- KSbTe2 in R-3m, temperature: 600, carriers: holes, doping: 19: strained cells' stresses (r2SCAN+rVV10) longitudinal elastic constant supplied to AMSET 55 GPa
- BiSiB3O8 in P2_1/c, window: 770 1250: LDA (remark: with a line 89% as strong at 907 cm⁻¹) frequency of the strongest IR mode between 770 and 1250 cm⁻¹ 863 1/cm
- Zr5P3Te4 in P-3m1: r2SCAN+rVV10 magnetization M 0.00 Bohr magnetons per atom
- NaTiSbO5 in Cc: r2SCAN V/N 13.3 Å^3/atom
- ZnAsSe3 in R-3: HSE06 computed smallest direct gap 1.82 eV
- Pt2SiP in Pmn2_1: r2SCAN magnetization M 0.00 Bohr magnetons per atom
- Ba2Sr in Cmmm: anisotropic Eliashberg theory in PBEsol T_c (aniso. Eliashberg) 0.0 K
- CaPa2N4 in Fd-3m: r2SCAN static dielectric constant κ 23.0
- Ba2SmTaO6 in R-3: r2SCAN static dielectric constant κ 40.1; vs lab value: Ba2SmTaO6 (phase not stated): static permittivity 38 (ceramic, microwave frequency)
- Li2BiSe2Br in R3m: r2SCAN density 5.00 g/cm3, ΔE vs. competing phases 9 meV atom⁻¹, cohesive energy E_c 3.09 eV/atom
- In2Ga4O9 in P6_3/mcm: r2SCAN, averaged at 300 K average effective mass of holes 3.12 m_0
- K2SrCu in P-3m1: r2SCAN V/N 50.3 Å^3/atom
- NaLiV2O6 in C2/c: r2SCAN isotope-pure κ_ph at T = 300 K, averaged over directions (BTE, r2SCAN) 2.57 W/(m K), four-phonon (4ph) share of scattering among the phonons responsible for heat transport at 300 K from the Peierls–Boltzmann equation in r2SCAN 23 %
- BaRh2 in Fd-3m: r2SCAN density 9.39 g/cm3, cohesive energy E_c 4.46 eV/atom, N(E_F) 0.805 per eV per atom
- Sc2IrPd in Fm-3m: PBEsol V/N 16.8 Å^3/atom
- Pt2BeZn in P4/mmm: phonons alone in r2SCAN, at 300 K electron MFP at 300 K from r²SCAN 29.0 nm